Crystal & Symmetry & Case & Functional & Remark & Result & lab value \\
\hline
C15 TaV2 & - & +1% uniaxial strain along [001] & MACE-MPA-0 (machine-learned potential) & without LO-TO splitting & ω_max(Γ) 240 cm^-1 & - \\
molybdenum diselenide & - & 2D form & PW91 & - & electron affinity (EA) 4.0 eV & - \\
CdSnO3 & R32 & +3% biaxial strain in the (11-20) plane & PBEsol & - & theoretical energy gap 0.2 eV & unstrained CdSnO3 (perovskite): band gap 3.0 eV \\
Mg2ZnO3 & C2/m, no. 12 & C2/m order with 50% unlike pairs & MACE-MPA-0 (machine-learned potential) & - & V/N 10 Å3/atom & - \\